First-principles data

tetragonal BaGa3Mn (space group #123), Zn_Ga, 1 in 18
functional: r2SCAN
remark: doubtful
net spin magnetization integrated over the cell: 0.000 Bohr magnetons
largest single-site spin moment (m_max): 2.706 Bohr magnetons

trigonal Co6Cu5Ru3 (space group #156), Rh_Co (site 5 of 6), 16.7% Rh
functional: r2SCAN
mean density of states in a window of roughly ±0.4 eV centred on E_F: 0.827 states/eV per atom
DOS spin polarization near E_F: -21.75 %
largest single-site spin moment (m_max): 2.049 Bohr magnetons